Calculations on Pb2TcO4 (I4/mmm) with MACE-MPA-0 (machine-learned potential) yield an enthalpy of formation of -1.3 eV/atom. With SevenNet-0 (machine-learned potential), we obtain for VMn2Ge (P4/mmm) (remark: doubtful: it relaxed to a cell whose proportions differ from the given one's by over 8%) a Voigt–Reuss–Hill shear modulus of 30.03 GPa, a Young's modulus E in the Hill approximation of 84.60 GPa, a second-order elastic constant C11 of 193.8 GPa, a second-order elastic constant C12 of 180.8 GPa, a second-order elastic constant C13 of 144.4 GPa and a second-order elastic constant C33 of 144.3 GPa. Calculations on SrAuO2 (C2/m) (ε_[010] = -1%, uniaxial) with HSE yield a mean atomic volume of 16 A^3/atom. With evGW0@PBEsol, we obtain for AsCl3 (butter of arsenic) (R-3) (pressurized to 6 GPa) a calculated bandgap of 4.8 eV. With MACE-MPA-0 (machine-learned potential), we obtain for Pb2Si5C5Sn2 (R3m) (remark: without LO-TO splitting) a top zone-centre optical mode of 708 cm^-1. With r²SCAN, we obtain for LaCdIn5 (P4/mmm) (remark: doubtful) a D(E) averaged from about 0.2 eV below to about 0.2 eV above EF of 0.342 states/eV per atom and a second-order elastic constant C33 of 82.40 GPa. With SevenNet-l3i5 (machine-learned potential), we obtain for Ag2AlBSe4 (I-4) (remark: without LO-TO splitting) a top zone-centre optical mode of 564 cm^-1. Calculations on Y6CP2S3 (C2/m) with GGA-PBEsol yield a mean atomic volume of 20 A^3/atom. Calculations on Co5Si6 (Immm) with GGA-PBEsol yield a polycrystalline longitudinal sound velocity of 6.810 km/s, a polycrystalline transverse sound velocity of 3.146 km/s and a θD^el of 475.3 K. With GGA-PBEsol, we obtain for RbCrS2O8 (P-3) (shear strain of +2.4% between the [0001] and [1-100] directions) (remark: doubtful) a conduction-band effective mass of 6.01 m_0. Calculations on SrCaIrRh3 (R3m) with optB88-vdW (remark: doubtful: it includes the strain energy of another functional's geometry) yield an enthalpy of formation of -0.4 eV/atom. Calculations on AuPbTeF (P4/nmm) with RS-DDH yield a calculated smallest direct gap of 1.096 eV.